Computed values

| Formula | Space group | Method | Result |
|---|---|---|---|
| Ba2Zn3 | Cmcm, no. 63 | r2SCAN meta-GGA | mean Bader basin volume (Ba) 33.5 Å³; mean Bader basin volume (Zn) 30.4 Å³ |
| Li2CaPaS4 | I-4m2 | r2SCAN meta-GGA | mean Bader basin volume (Li) 4.1 Å³; mean Bader basin volume (Ca) 12.8 Å³; mean Bader basin volume (Pa) 19.9 Å³; mean Bader basin volume (S) 32.5 Å³ |
| La3Ir2Ga2 | Pbcm, no. 57 | r2SCAN meta-GGA | mean Bader basin volume (La) 23.2 Å³; mean Bader basin volume (Ir) 26.2 Å³; mean Bader basin volume (Ga) 21.4 Å³ |
| KPdNpSe3 | Cmcm, no. 63 | r²SCAN+rVV10 | mean Bader basin volume (K) 20.8 Å³; mean Bader basin volume (Pd) 20.1 Å³; mean Bader basin volume (Np) 19.7 Å³; mean Bader basin volume (Se) 31.4 Å³ |
| PrPdSn | P-62m, no. 189 | r2SCAN meta-GGA | mean Bader basin volume (Pr) 21.0 Å³; mean Bader basin volume (Pd) 23.7 Å³; mean Bader basin volume (Sn) 25.6 Å³ |
| La3Ti4O12 | Amm2, no. 38 | r²SCAN+U | mean Bader basin volume (La) 17.3 Å³; mean Bader basin volume (Ti) 6.9 Å³; mean Bader basin volume (O) 12.9 Å³ |
| Zr4NbAl3 | I4/mcm, no. 140 | r2SCAN meta-GGA | mean Bader basin volume (Zr) 17.9 Å³; mean Bader basin volume (Nb) 20.8 Å³; mean Bader basin volume (Al) 22.3 Å³ |
| SrAuZn11 | C2/m | r2SCAN meta-GGA | mean Bader basin volume (Sr) 18.1 Å³; mean Bader basin volume (Au) 22.3 Å³; mean Bader basin volume (Zn) 15.6 Å³ |
| La3Ag2In2 | C2/m | r2SCAN meta-GGA | mean Bader basin volume (La) 26.5 Å³; mean Bader basin volume (Ag) 27.1 Å³; mean Bader basin volume (In) 37.0 Å³ |
| Sr9In3N2 | P-3m1, no. 164 | r2SCAN meta-GGA | mean Bader basin volume (Sr) 23.7 Å³; mean Bader basin volume (In) 64.9 Å³; mean Bader basin volume (N) 21.2 Å³ |
| C14H13N3O3S | P21 | r²SCAN+rVV10 | mean Bader basin volume (C) 10.5 Å³; mean Bader basin volume (H) 5.3 Å³; mean Bader basin volume (O) 17.4 Å³; mean Bader basin volume (N) 15.8 Å³; mean Bader basin volume (S) 5.5 Å³ |
| V2MoRu | Fm-3m, no. 225 | r2SCAN meta-GGA | mean Bader basin volume (V) 9.8 Å³; mean Bader basin volume (Mo) 16.6 Å³; mean Bader basin volume (Ru) 18.8 Å³ |